{"formula": "tetragonal PrNiSi", "sg": "I41md", "xc": "DFT-r2SCAN", "remark": "4f moments left out", "magnetic moment [μ_B/atom]": 0.00}
{"formula": "orthorhombic ZrNiSi", "sg": "Pnma", "xc": "DFT-r2SCAN", "magnetic moment [μ_B/atom]": 0.00}
{"formula": "orthorhombic RaNi12B6", "sg": "Cmcm", "xc": "DFT-r2SCAN", "magnetic moment [μ_B/atom]": 0.00}
{"formula": "orthorhombic KAlSbH", "sg": "Pmn21", "xc": "r²SCAN+rVV10", "magnetic moment [μ_B/atom]": 0.00}
{"formula": "tetragonal SrBeF4", "sg": "I41/amd", "xc": "DFT-r2SCAN", "magnetic moment [μ_B/atom]": 0.00}
{"formula": "tetragonal Pt2Be", "sg": "I4/mcm", "xc": "DFT-PBE", "magnetic moment [μ_B/atom]": 0.00}
{"formula": "PtO2", "sg": "P63mc", "xc": "r²SCAN+D4", "magnetic moment [μ_B/atom]": 0.00}
{"formula": "orthorhombic CaDySi2", "sg": "Pmmn", "xc": "DFT-r2SCAN", "remark": "4f moments left out", "magnetic moment [μ_B/atom]": 0.00}
{"formula": "tetragonal BaScSb", "sg": "I4/mmm", "xc": "r²SCAN+rVV10", "magnetic moment [μ_B/atom]": 0.30}
{"formula": "orthorhombic Al2SbAs", "sg": "Pmc21", "xc": "HSE06+D3", "magnetic moment [μ_B/atom]": 0.00}
{"formula": "cubic Cu4TiSe4", "sg": "P-43m", "xc": "DFT-r2SCAN", "magnetic moment [μ_B/atom]": 0.00}
{"formula": "orthorhombic Ba(BrO3)2", "sg": "Fdd2", "xc": "DFT-r2SCAN", "magnetic moment [μ_B/atom]": 0.00}
{"formula": "K2Zn3S4", "sg": "Ibam", "xc": "DFT-r2SCAN", "magnetic moment [μ_B/atom]": 0.00}
{"formula": "orthorhombic RaSrNi2Si2", "sg": "Pmc21", "xc": "DFT-r2SCAN", "magnetic moment [μ_B/atom]": 0.00}
{"formula": "rhombohedral Rh(HF2)3", "sg": "R-3", "xc": "r²SCAN+rVV10", "magnetic moment [μ_B/atom]": 0.00}
{"formula": "tetragonal AgCuBeI4", "sg": "I-4", "xc": "DFT-r2SCAN", "magnetic moment [μ_B/atom]": 0.00}
{"formula": "rhombohedral TiTaC2", "sg": "R-3m", "xc": "DFT-r2SCAN", "magnetic moment [μ_B/atom]": 0.00}
{"formula": "orthorhombic Hf2TiSi5As", "sg": "Pmmn", "xc": "DFT-r2SCAN", "magnetic moment [μ_B/atom]": 0.00}
{"formula": "tetragonal NiBe2", "sg": "I4/mmm", "xc": "DFT-PBEsol", "magnetic moment [μ_B/atom]": 0.00}
{"formula": "trigonal Eu2O2I", "sg": "P-3m1", "xc": "DFT-r2SCAN", "remark": "the magnetic order is undecided", "magnetic moment [μ_B/atom]": 2.60}
{"formula": "trigonal PbO2", "sg": "P-3m1", "xc": "optB86b-vdW", "magnetic moment [μ_B/atom]": 0.00}
{"formula": "hexagonal RbLaO2", "sg": "P63/mmc", "xc": "DFT-r2SCAN", "magnetic moment [μ_B/atom]": 0.00}
{"formula": "monoclinic HoWO4Cl", "sg": "C2/m", "xc": "DFT-r2SCAN", "remark": "4f moments left out", "magnetic moment [μ_B/atom]": 0.00}
{"formula": "orthorhombic TiWB4", "sg": "Immm", "xc": "DFT-r2SCAN", "magnetic moment [μ_B/atom]": 0.00}
{"formula": "tetragonal RhPt5Sn2", "sg": "I4mm", "xc": "DFT-r2SCAN", "magnetic moment [μ_B/atom]": 0.00}
{"formula": "cubic La2IrAu", "sg": "Fm-3m", "xc": "r²SCAN+rVV10", "magnetic moment [μ_B/atom]": 0.00}
{"formula": "rhombohedral CsPt2Sn", "sg": "R-3m", "xc": "DFT-PBE", "magnetic moment [μ_B/atom]": 0.00}
{"formula": "cubic Ca2RuH6", "sg": "Fm-3m", "xc": "r²SCAN+rVV10", "magnetic moment [μ_B/atom]": 0.00}
{"formula": "B20 RuGe", "sg": "P213", "xc": "r²SCAN+rVV10", "magnetic moment [μ_B/atom]": 0.00}
{"formula": "tetragonal Ca2ZnGe2O7", "sg": "P-421m", "xc": "DFT-r2SCAN", "magnetic moment [μ_B/atom]": 0.00}
{"formula": "orthorhombic Cu2CdO4", "sg": "Fddd", "xc": "DFT-r2SCAN", "magnetic moment [μ_B/atom]": 0.00}
{"formula": "orthorhombic CdInBr3", "sg": "Pnma", "xc": "r²SCAN+rVV10", "magnetic moment [μ_B/atom]": 0.00}